crystal & symmetry & functional & mixing energy relative to Pb$_{2}$OPo and Ca$_{2}$OPo in the P4/nmm structure [meV atom⁻¹] \\
\hline
tetragonal CaPbOPo & No. 129 & HSE06 & 139.0 \\